Within transition-state theory on r²SCAN+rVV10, the reaction [C2H3O2]* + Mo(C6H6)2 → [C2H3O2]Mo(C6H6)* + C6H6 at a full inhibitor layer of acetic acid (bound by AcOH → C2H3O2* + ½ H2; 5.6 per nm²), less one molecule per cell, on bare TiN(100) slab (in-plane cell area 1.78 nm², pressure of the gas 10 Pa) (remark: not checked against measurements; from a constrained structure, not a true saddle; with estimated vibrations) is found to have an Arrhenius activation energy for reaction from the adsorbed state (250 °C) of 3.59 eV, a log10(A / s⁻¹) for the reaction from the adsorbed state at 250 °C of 12.7 and a log10 of the rate constant from the adsorbed state in s⁻¹ at 250 °C of -21.8.
Within rev-vdW-DF2, CH3NC(CH3)NCH* on Rh(111) (remark: this method missed its lab check; some starts fell apart, so it may be short-lived) is found to have a formation energy (gas-phase references: CH4, NH3, H2) of 3.59 eV.